Ti3Pd2Al2 (space group R-3m), neutral Ti vacancy (next to 6 Al, 6 Pd and 2 Ti), 28-atom cell, from the pure elements / DFT-PBEsol / defect formation enthalpy ΔH_f 1.20 eV
InAl3P3As (space group Cm), neutral P on the Al site (site 3 of 3), 48-atom host supercell, chemical potentials taken from the elemental phases / OFR2 (remark: doubtful: it includes the strain energy of another functional's geometry) / defect formation enthalpy ΔH_f 3.02 eV
Ba3MgTaNbO9 (space group P3m1), neutral interstitial Nb, 30-atom host supercell, chemical potentials taken from the elemental phases / DFT (LDA) (remark: doubtful: it includes the strain energy of another functional's geometry) / defect formation enthalpy ΔH_f 6.21 eV
PbCdSnS3 (space group P3m1), neutral Cd on the Pb site, 24-atom host supercell, chemical potentials taken from the elemental phases / SCAN (remark: doubtful: it includes the strain energy of another functional's geometry) / defect formation enthalpy ΔH_f -0.01 eV
LaRhAl5 (space group P4/mmm), neutral La on the Rh site, 28-atom host supercell, chemical potentials taken from the elemental phases / DFT-r2SCAN (remark: doubtful: a label or description may not fit the structure that was computed) / defect formation enthalpy ΔH_f 3.90 eV
Ba5Sn2Bi (space group I4/mcm), neutral Bi vacancy, 32-atom cell, from the pure elements / r2SCAN+SOC (remark: doubtful: it includes the strain energy of another functional's geometry) / defect formation enthalpy ΔH_f 3.50 eV
Ca2Ir4NiP3 (space group P-4m2), neutral Ca vacancy, 30-atom cell, from the pure elements / DFT-HSE06 (remark: doubtful: it includes the strain energy of another functional's geometry) / defect formation enthalpy ΔH_f 3.66 eV
Ba6NO3F2 (space group C2/m), neutral Ba vacancy (site 2 of 2), 36-atom cell, from the pure elements / DFT (LDA) (remark: doubtful: it includes the strain energy of another functional's geometry) / defect formation enthalpy ΔH_f 1.95 eV
NaCr5Se8 (space group C2/m), neutral Se vacancy (site 4 of 4), 28-atom cell, from the pure elements / DFT (LDA) (remark: doubtful: it includes the strain energy of another functional's geometry) / defect formation enthalpy ΔH_f 2.37 eV
Hf4NiSi (space group P4/mcc), neutral Hf vacancy, 24-atom cell, from the pure elements / MACE-MPA-0 (machine-learned potential) / defect formation enthalpy ΔH_f 3.08 eV
In5AlP4Sb2 (space group Pmm2), neutral Sb on the In site (next to 2 P and 2 Sb), 24-atom host supercell, chemical potentials taken from the elemental phases / DFT-r2SCAN / defect formation enthalpy ΔH_f 1.84 eV
Ta2Nb3C4 (space group C2/m), neutral interstitial Nb, 27-atom host supercell, chemical potentials taken from the elemental phases / GAM (remark: doubtful: it includes the strain energy of another functional's geometry) / defect formation enthalpy ΔH_f 6.83 eV